DFT results

## ordered AuGa₁.₇₅Al₀.₂₅ (Amm2, No. 38), neutral Ga vacancy defect (Vac_{Ga}) (site 2 of 5), 24-atom cell, chemical potentials of the pure elements
PET-OMAD-S (machine-learned potential) results
formation energy: 1.00 eV

## BaSi₆N₈ (Imm2, No. 44), C substitutional on N (C_{N}) (site 1 of 3), with 6.25% carbon
PBE results
theoretical largest spacing between adjacent energy levels near the Fermi level: 2.483 eV
theoretical HOMO-LUMO gap: 0.498 eV

## (0001) hexagonal LaCl₃ surface (P6₃/m, No. 176), slab thickness = 6.6 Å
PBE results
ionization potential: 6.94 eV

## Pb₃C₂Ge (P3m1, No. 156), neutral Pb vacancy defect (Vac_{Pb}) (next to 1 C), periodic cell with 24 atoms
PBE results
density of states within about 0.4 eV of the Fermi energy: 0.321 states/eV per atom